Simulation summary

| formula | space group | theory | mean distance from the N site to its 4 nearest neighbours [Å] |
|---|---|---|---|
| InGa4N5 | Cm | HSE06 | 1.992 |
| Ga5Al3N6As2 | Cm | r2SCAN | 1.974 |
| In3GaAl2PN5 | Cm | r2SCAN | 2.065 |
| Ga2Al4N5As | Cm | r2SCAN | 1.949 |
| Ga3Al2N4Sb | Cm, no. 8 | r2SCAN | 1.982 |